Computed values

Compound	Space group	Theory	Result
Ce2AuS4	C2/m	r²SCAN+rVV10	magnitude of the spin contribution to the cerium magnetic moment in the presence of SOC 0.57 μ_B
Cs2K2RuO4	C2/m	r2SCAN	Vzz at the Cs nucleus 15.0 ×10²¹ V/m²; quadrupole asymmetry parameter for cesium 0.51; magnitude of CQ(Cs) 1.24 MHz; highest zero-field quadrupole resonance frequency of the Cs nuclei 0.259 MHz; Vzz at the K nucleus 4.02 ×10²¹ V/m²; quadrupole asymmetry parameter for potassium 0.56